Calculated properties

With r2SCAN meta-GGA, we obtain for trigonal Ba2Pd4GaSn [P-3m1] a mean Bader charge on barium atoms of 1.28 e, a mean Bader charge on palladium atoms of -0.72 e, a mean Bader charge on gallium atoms of 0.15 e and a mean Bader charge on tin atoms of 0.17 e.
With r2SCAN meta-GGA, we obtain for CuIn2PS2 [I-4m2] a mean Bader charge on copper atoms of 0.52 e, a mean Bader charge on indium atoms of 1.14 e, a mean Bader charge on phosphorus atoms of -0.97 e and a mean Bader charge on sulfur atoms of -0.92 e.
Calculations on hexagonal Ca6PtSb2 [P-62m] with r2SCAN+rVV10 yield a mean Bader charge on calcium atoms of 1.30 e, a mean Bader charge on platinum atoms of -3.36 e and a mean Bader charge on antimony atoms of -2.23 e.
With r2SCAN+rVV10, we obtain for C13H8CuN7S [P21/m] a mean Bader charge on copper atoms of 0.79 e, a mean Bader charge on carbon atoms of 0.36 e, a mean Bader charge on nitrogen atoms of -0.91 e, a mean Bader charge on hydrogen atoms of 0.10 e and a mean Bader charge on sulfur atoms of 0.14 e.